Computed values

compound  functional  result
interstitial S in the amorphous film of an a-Ti0.62(Si,Ge)0.38/Si0.5Ge0.5 contact (site 3, 4 Ti, 2 Ge and 1 Si neighbors, sample 3)  PET-MAD (a learned potential, unrelaxed)  segregation energy relative to the bulk 1.84 eV
H3Si-GeH3 bond activation by insertion of InI  MP2 (PySCF)  barrier to insertion 177.06 kJ/mol; reaction energy ΔE 10.48 kJ/mol; singlet–triplet splitting of the attacking species 302.70 kJ/mol
In impurity occupying Si site 1 in layer 1 of an amorphous Ti0.50Si0.50 contact to Si (3 Ti and 4 Si neighbors, wide sample 8)  PET-MAD (a learned potential, unrelaxed)  segregation energy relative to the bulk -0.361 eV
B_Si at the a-Ti0.50Si0.50/Si contact (plane 5, site 2, 4 Si neighbours, sample 5)  PET-MAD (a learned potential, unrelaxed)  segregation energy relative to the bulk -0.0628 eV
P for Ge in the film (site 6, with 7 Ti, 1 Ge and 1 Si as neighbours) at a contact of amorphous Ti0.50(Si,Ge)0.50 on Si0.5Ge0.5, sample 4  r²SCAN (VASP, relaxed)  segregation energy relative to the bulk -1.31 eV; change in n-type Schottky barrier height 0.069 eV; dopant-induced volume change ΔV 0.234 Å³
O_ads on (110)-oriented V  HSE06 (our DFT code)  energy of adsorption of oxygen at 1/4 ML surface coverage -5.73 eV; change in work function at a coverage of 1/4 monolayer -0.40 eV
W Σ7(123) GB with interstitial B at site 1  r²SCAN  energy of segregation per defect -3.48 eV; GB energy -0.432 J/m²; excess free volume 0.503 Å
interfacial Ge migration in Si(110)/SiO2 (model A, path O-Si⁴⁺-O, site 8, Si-O-Si angles 129°, 153°)  r²SCAN (VASP, on a learned potential's structure)  energy change ΔE of the diffusion jump -0.165 eV; energy barrier for the hop 0.501 eV
Σ5(210) grain boundary in rhodium with sulfur segregated to interstitial site 1  PET-MAD (a learned potential)  energy of segregation per defect -2.04 eV; GB energy -0.65 J/m²; excess free volume 0.829 Å
ClH2Si-SnH3 bond activation by insertion of In(CH3)  CCSD(T) at the basis limit  barrier to insertion 69.35 kJ/mol; reaction energy ΔE -65.89 kJ/mol; singlet–triplet splitting of the attacking species 196.70 kJ/mol
boron replacing silicon at site 1, surrounded by 1 Ti, 3 Ge and 1 Si, in an amorphous Ti0.50(Si,Ge)0.50 film contacting Si0.5Ge0.5 (sample 18)  HSE06 + spin-orbit coupling  segregation energy relative to the bulk -0.0707 eV; change in n-type Schottky barrier height 0.119 eV
S for Ge in the film (site 2, with 2 Ni and 3 Ge as neighbours) at a contact of amorphous Ni0.50Ge0.50 on Ge, sample 3  HSE06 + spin-orbit coupling  segregation energy relative to the bulk -2.16 eV; change in n-type Schottky barrier height -0.154 eV
(10-13) ruthenium grain boundary with the atom at its small-volume site removed  r²SCAN (our DFT code, relaxing)  energy of segregation per defect -0.928 eV; GB energy 2.22 J/m²; excess free volume 0.525 Å; specific resistance AR 0.5756 fΩ m²
a Σ3(111) grain boundary in Cu with B for its roomy atom  r²SCAN (CP2K, on a learned potential's structure)  specific resistance AR 0.5002 fΩ m²
sulfur incorporated in the film on the Si site surrounded by 4 Ti and 3 Si atoms (site 1) in wide sample 8 of silicon contacted with amorphous Ti0.50Si0.50  a tunnelling model on r²SCAN (VASP, unrelaxed)  log₁₀(ρc in Ω·cm²) -9.20
a Σ5(310) grain boundary in Cu with C in hole 1 and O for its roomy atom  PET-MAD (a learned potential)  energy of segregation per defect -0.6 eV; GB energy -0.00628 J/m²; excess free volume 1.40 Å